Simulation summary

AsS₂SeTl₃ [Cm, No. 8] by PBEsol (remark: doubtful: the cell and its end members may not have kept one structure) → E_mix (ref. Tl₃AsSe₃ and Tl₃AsS₃, both R3m) 0.033 meV/atom